Computed values

Compound, Symmetry, System, Method, Remark, Result
Zr3Ag2AuAl3, P-62m, -, r2SCAN, -, V/N 19 Å³/atom
Li2SrSnTe2Se2, #42, -, r2SCAN, -, hole eff. mass (directional harmonic avg.) 0.620 m0; ω_max(Γ) of the simulation cell 335.8 1/cm; mixing energy relative to Li2SrSnSe4 and Li2SrSnTe4 in the I-42m structure 16.73 meV/atom
Sn6Se2Te3S, #5, -, PET-MAD-S 1.6 (machine-learned potential), "doubtful: the cells may differ in a second way, such as a distortion that only some of them made, so their differences needn't come from the stated change", V/N 30 Å³/atom
Mg2CdZn2Se5, #160, (0001) in-plane biaxial strain of +0.5%, PBEsol, -, V/N 25 Å³/atom
Cd4SnTe5, #160, at the lattice parameters of Cd4ZnTe5, HSE06, -, average nearest-neighbor distance ⟨dNN⟩ 2.784 Å; average distance from the Sn site to its 4 nearest neighbors 3.008 Å
MnCr2S4, #2, -, PBEsol+DMFT, -, largest persistent d-electron local moment in the paramagnet 4.475 μ_B; largest instantaneous d-electron local moment 4.538 μ_B
B2Al2PAs3, #8, -, PBEsol, -, lowest optical phonon frequency at Γ (imaginary shown as negative) 69.39 1/cm
TiSnSe4, #17, -, PBEsol, doubtful, average ε∞ 9.915; lattice thermal conductivity (κxx + κyy + κzz)/3 at 300 K 0.459 W/(m·K); average lattice thermal conductivity of the isotopically pure crystal at 300 K 0.463 W/(m·K); long-wavelength index of refraction (isotropic average) 3.149
Ga2Al2N3P, #156, (0001) in-plane biaxial strain of -0.8%, PET-OMat-S (machine-learned potential), -, V/N 13 Å³/atom
MgCuGa, #107, at the lattice parameters of MgPdGa, PBEsol, -, "near-Fermi-level density of states (DOS, window half-width ≈ 0.2 eV) 0.345 states/eV per atom; average electron speed at the Fermi level 9.343 10⁵ m/s; intraband plasma frequency ωp (isotropic average) 8.132 eV; free-carrier plasma energy in the ab plane 8.684 eV; Drude plasma energy ħω_p along the c axis 6.895 eV; ρ × λ (directional average) 8.580 10⁻¹⁶ Ω m²"
InPS2Se2, P1, -, r2SCAN, doubtful, hole eff. mass (directional harmonic avg.) 0.804 m0
Ti2Rh, #139, (100) in-plane biaxial strain of -1%, PBEsol, -, V/N 15 Å³/atom
MgSe2, R-3m, +2.4% biaxial strain in the (0001) plane, LDA, -, V/N 25 Å³/atom
ordered In0.5Ga0.5As, #160, -, HISS, -, V/N 25 Å³/atom
InGa3Al4Sb8, R3m, -, MACE-MPA-0 (machine-learned potential), -, lowest optical phonon frequency at Γ (imaginary shown as negative) 21.92 1/cm
CsBrF6, #166, (11-20) in-plane biaxial strain of +2.25%, SG4, -, elastic strain energy -0.240 meV/atom; mean in-plane stress (negative in compression) 0.282 GPa